Calculated properties

Compound	Space group	Method	Remark	Energy of mixing from TiNbAl2 and TaTiAl2 in the P4/mmm structure [meV/atom]
Al<sub>12</sub>NbTa<sub>5</sub>Ti<sub>6</sub>	No. 139	HSE06	doubtful: it includes the strain energy of another functional's geometry	0.897